{"formula": "tetragonal Li2BaZrO4", "sg": "I-42m", "xc": "DD-RSH-CAM", "calculated smallest direct gap [eV]": 7.392}
{"formula": "cubic LuSeCl", "sg": "F-43m", "xc": "DD-r2SCANH", "calculated smallest direct gap [eV]": 3.515, "median energy of the optical transitions [eV]": 7.641}